First-principles data

CdMgSSe (space group P3m1) by HSE06 -> calculated min. direct gap 2.251 eV
SnSi₅ (space group #44) by LAK -> calculated min. direct gap 1.100 eV